compound, system, method, remark, isotropic component of the ⁹¹Zr hyperfine tensor [MHz]
monoclinic zirconium oxide, "Sr_Zr–V_O, charge -1, spin 1/2, on the O site with 3 Zr at a mean 2.09 Å, about C1 symmetry, nucleus: Zr with 6 O at 2.00 to 2.28 Å, 3.59 Å from the atom with the most spin", PBEsol on HSE06 geometries, "hardly checked against measurements for such a metal; much of the isotropic part may be the PAW potential's error; the isotropic part is numerically unsure by about 3 MHz; the orbital term is left out, and may be large; the isotropic part lacks core polarization", -68.3